Simulation summary

crystal, system, functional, remark, rise of the departing fragment at 13.06 fs [Å], rise of the departing fragment at 25.58 fs [Å], rise of the departing fragment at 39.04 fs [Å], rise of the departing fragment at 53.55 fs [Å], rise of the departing fragment at 71.32 fs [Å], rise of the departing fragment at 92.56 fs [Å]
"monoclinic HfO2(001) after fluorination, with 7.6 bridging F per nm²", "recoil ejection of Hf from the surface, kick 50° from the outward normal at a random open azimuth to the Hf atom, which has 4 Hf-O and 2 Hf-F bonds to the surface and lies 1.13 Å below the highest atom, 1.06 nm² cell at 0 K, one trajectory after a recoil of 36.23 eV, the departing fragment being the kicked atoms with any ligands that hung on them, less any that have broken away", r2SCAN molecular dynamics, "may be off, as the trajectory didn't conserve energy well", 0.52, 1.01, 1.52, 2.01, 2.53, 3.02